formula  symmetry  case  theory  remark  result
low quartz (silica)  -  substitutional sulfur impurity at the oxygen site, net spin 1 μB at charge +1 and 0 μB at charge 0  DFT (r2SCAN)  such energies were too low in their lab check  vertical emission energy if radiative (electron capture at charge +1) 4.79 eV; vertical photoionization energy (hole release from charge +1) 1.81 eV
clean NiAl(110) surface after uptake of 17.3 Br atoms/nm²  -  0.92 nm² cell  r2SCAN+rVV10  a rebuilt layer, which a real surface needn't reach; from a provisional projection  mean Br-Al ICOHP (added Br bonded to 1 Al) -6.68 eV; mean Br-Al bond order ICOBI (added Br bonded to 1 Al) 0.94
CF3CO* dissociation to CF2CO* + F* at the (0001) surface of ruthenium  -  -  RPBE//rev-vdW-DF2  not checked against measurements  reaction energy (each species adsorbed separately) -0.25 eV
bare Mo(110)  -  HfCl4 adsorbed on a full inhibitor layer of pyridine (bound by pyridine → C5H4N* + ½ H2; 4.6 per nm²), less one molecule per cell,, 1.54 nm² cell, gas at 10 Pa  transition-state theory on r2SCAN+rVV10  not checked against measurements; the inhibitors move aside, over an unknown barrier; with estimated vibrations  log10 of the equilibrium fractional coverage by the intact molecule, ignoring reactions (250 °C) -0.2
monolayer of MoSe2 atop a polar In2S3 monolayer isostructural with α-In2Se3  -  2×2 on √3×√3 cells, rotated by 30°, the polar layer strained to fit, the polar layer's dipole towards MoSe2, which lies on its fourfold side  optB86b-vdW  not checked against measurements  interlayer binding energy 18.16 meV/Å²; interlayer spacing between the facing atomic planes 3.370 Å
OH on clean anatase TiO2(101)  -  coverage 0.86 per nm², intact  HSE06-D3//r2SCAN+rVV10  not checked against measurements  adsorption energy (negative if bound) -0.70 eV
the aqueous conversion of [HfCl(H2O)7]³⁺ (dodecahedral, singlet) to [HfCl(H2O)8]³⁺ (capped square antiprismatic, singlet)  -  balanced by liquid water  LC-ωPBE-D3(BJ)/SMD//B3LYP-D4 with no outer waters  not checked against measurements  standard Gibbs energy change at 25 °C 33.2 kJ/mol
Σ31 (7-32)[11-2] symmetric tilt grain boundary in diamond-cubic Si  -  -  DFT (r2SCAN)  from thin grains and few k-points, so it can be tenths of an eV off; may depend on the cell's size  highest occupied level relative to the bulk valence band maximum -0.14 eV; lowest empty level relative to the bulk conduction band minimum 0.15 eV
InGaZnO4 in the amorphous phase  -  O atom (bonded to 2 Ga and 1 Zn; 3.49 Å from the defect) at an O vacancy (charge 0; the missing O was bonded to 1 In, 1 Ga and 2 Zn; nearest metals In at 1.7 Å, Ga at 1.7 Å, Zn at 2.4 Å, Zn at 2.8 Å and In at 3.6 Å)  HSE06 on r2SCAN geometries  such values missed their lab check; a learned potential made the glass  quadrupole coupling C_Q of ¹⁷O -5.19 MHz
wurtzite-type AlN with lutetium substituted on 16.7% of the cation sites  -  (0001) film at 0% biaxial strain, one quasi-random Al40Lu8N48 cell  DFT (LDA)  not checked against measurements  lattice constant a 3.189 Å; lattice constant c 5.004 Å
β-silicon nitride  P6_3/m, no. 176  titanium interstitial defect, net spin 1 μB at charge -1 and 0 μB at charge -2  hybrid DFT (HSE06)  one charge is never the lowest (negative U); a lower electronic state was found; such values missed their lab check  relaxation energy (charge -1, from the geometry of charge -2) 1.19 eV; Huang Rhys factor (charge -1, from the geometry of charge -2) 24; effective phonon energy (charge -1, along the -1/-2 configuration coordinate) 43 meV; relaxation energy (charge -2, from the geometry of charge -1) 1.03 eV; Huang Rhys factor (charge -2, from the geometry of charge -1) 20; effective phonon energy (charge -2, along the -1/-2 configuration coordinate) 45 meV
AlN (10-10) face with all top aluminum sites singly occupied by NH2 and all top nitrogen sites singly occupied by hydrogen  -  C atom (in C4H10AlO; bonded to 3 H and C; one of 2 alike) of the adsorbed product of the step N-H* + AlMe2(OiPr) → N-AlMe(OiPr)* + CH4, coverage 1.08 per nm²  r2SCAN ΔSCF on r2SCAN+rVV10 geometries  its lab check passed, but had no case like this; the product may have lower forms  core-level C 1s binding energy (from the vacuum level of the adsorbate-free surface, calibrated to one measured line) 289.26 eV